Task: estimate the r2SCAN+rVV10 result for C6H6AgN3O5 [No. 2].
Answer: electron effective mass 3.60 m₀

Task: estimate the r2SCAN result for YFe12B6 [R-3m].
Answer: ΔH_f -0.2 eV/atom

Q: What does r2SCAN give for TaCaSr2O6 [No. 14]?
A: The N(E_F) with SOC is 0.43 per eV per atom.

Task: estimate the r2SCAN result for Hf2ON2 [No. 1].
Answer: electron effective mass along an axis tilted 18 degrees from [110] 0.66 m₀, electron effective mass along an axis tilted 6 degrees from [1−11] 0.73 m₀ and electron effective mass along an axis tilted 12 degrees from [011] 0.79 m₀

Task: estimate the r2SCAN result for SnSc3Ag3Se8 [No. 166].
Answer: Ag 4d PDOS per atom integrated over occupied states 9.9, occupied Ag 4d band centre relative to E_F -3.20 eV, Sc 3d PDOS per atom integrated over occupied states 1.6, Sn 5s PDOS per atom integrated over occupied states 1.3, occupied Sn 5s band centre relative to E_F -7.87 eV and Sn 5p PDOS per atom integrated over occupied states 2.0

Task: estimate the r2SCAN result for Ti6CO3N2 [C2/m].
Answer: elastic constant C46 -5.6 GPa

Task: estimate the r2SCAN result for NaCmMo2O8 [No. 82].
Answer: ΔH_f -2.6 eV/atom

Task: estimate the r2SCAN result for LaY2Ag2 [Cmcm].
Answer: L* 77, redness (a*) 3, CIE 1976 b* coordinate 2 and CIELAB chroma C* 4

Q: What does r2SCAN+rVV10 give for C12H12Eu2O16 [P-1]?
A: The elastic constant C44 is 24.6 GPa, the elastic constant C55 is 22.9 GPa, the elastic constant C66 is 18.3 GPa, the elastic constant C14 is 12.6 GPa, the elastic constant C15 is 4.9 GPa and the elastic constant C16 is 7.7 GPa.

Task: estimate the r2SCAN+rVV10 result for LaSbOSe2 [No. 129].
Answer: absolute value of the nuclear quadrupole coupling constant of antimony 219 MHz, position of the highest-frequency peak in the antimony NQR spectrum 65.7 MHz, principal component of the electric field gradient at the oxygen site 0.91 ×10²¹ V/m², η of the EFG at O 0.00, absolute value of the nuclear quadrupole coupling constant of oxygen 0.566 MHz and position of the highest-frequency peak in the oxygen NQR spectrum 0.170 MHz

Q: What does HSE06 give for ReCdO4Cl [No. 12]?
A: The computed smallest direct gap is 4.39 eV, the computed fundamental gap including spin–orbit effects is 4.32 eV and the computed direct gap E_g,dir with spin-orbit coupling included is 4.36 eV.

Q: What does r2SCAN+rVV10 give for Al2Sr2Br [No. 166]?
A: The L* is 73, the redness (a*) is 0.00, the CIE 1976 b* coordinate is 10 and the CIELAB chroma C* is 10.

Q: What does r2SCAN give for V3LaBa2O11 [No. 14]?
A: The average Bader volume of Ba is 24.4 Å^3, the average Bader volume of La is 17.9 Å^3, the average Bader volume of V is 7.6 Å^3 and the average Bader volume of O is 16.2 Å^3.

Task: estimate the r2SCAN result for Ir5CaP2 [No. 71].
Answer: average Bader volume of Ca 12.1 Å^3, average Bader volume of Ir 17.5 Å^3 and average Bader volume of P 12.1 Å^3

Q: What does r2SCAN give for Ba7H12I2 [P-6]?
A: The average Bader volume of Ba is 27.6 Å^3, the average Bader volume of H is 13.8 Å^3 and the average Bader volume of I is 44.0 Å^3.

Task: estimate the r2SCAN result for LiGaSiO4 [R3].
Answer: m_e* in the ab plane 0.50 m₀ and electron effective mass along the c axis 0.49 m₀

Q: What does r2SCAN give for PbPt2Ce2 [No. 127]?
A: The average Bader volume of Ce is 20.0 Å^3, the average Bader volume of Pt is 25.6 Å^3 and the average Bader volume of Pb is 29.2 Å^3.

Task: estimate the r2SCAN result for Nb2FePt9 [P4/mmm].
Answer: average Bader volume of Nb 11.5 Å^3, average Bader volume of Fe 10.2 Å^3 and average Bader volume of Pt 16.8 Å^3

Task: estimate the r2SCAN+rVV10 result for SnSc4Te4 [No. 12].
Answer: reflectance (λ = 450 nm) 41 %, reflectance (λ = 550 nm) 37 %, reflectance (λ = 633 nm) 39 % and reflectance (λ = 650 nm) 40 %

Task: estimate the r2SCAN result for NiPt3Cu4 [Immm].
Answer: shortest Cu–Cu bond length 2.55 angstrom, distance between the nearest platinum and copper atoms 2.57 angstrom and distance between the nearest nickel and platinum atoms 2.63 angstrom

Q: What does r2SCAN give for BaAu4Zn6 [P-6m2]?
A: The unscreened Drude plasma energy is 5.37 eV, the lowest of the three principal unscreened plasma energies is 4.58 eV, the lowest plasmon energy is 10.87 eV, the negative of the ratio of the real to the imaginary part of the permittivity at 633 nm is 1.1, the opaque-surface solar absorptance α_sol is 23 % and the daylight transmission at 10 nm thickness is 25 %.

Q: What does r2SCAN give for Cr2MoB4 [No. 71]?
A: The largest spin magnetic moment in an atom-centered sphere is 1.70 μB.

Task: estimate the r2SCAN result for NiBaGe3 [No. 63].
Answer: resistivity × MFP, worst axis 27.3 ×10⁻¹⁶ Ω m²

Task: estimate the r2SCAN result for Ni2ScTh2 [No. 127].
Answer: average Bader volume of Th 25.3 Å^3, average Bader volume of Sc 16.0 Å^3 and average Bader volume of Ni 20.4 Å^3